Simulation summary

When tetragonal K2MoTe4 (I-42m) is calculated with DFT-PBE, the calculated least direct gap is 0.16 eV.